Calculated properties

At the HSE06 level, Ge on Al's site next to Zr on Al's site in wurtzite AlN [P63mc] (charge -1, spin 1/2, about Cs symmetry, nucleus: Al with 4 N at 1.88 to 1.90 Å, 5.3 Å from the atom with the most spin, mean of 2 alike) shows a ²⁷Al quadrupolar coupling constant of 1.58 MHz, an asymmetry of the EFG tensor of 0.48, a Voronoi spin population of the atom of 0.003 electrons, a s-projected spin magnetization within the atom's PAW sphere of 0.001 electrons and a PAW-sphere p spin population of the atom of 0.001 electrons.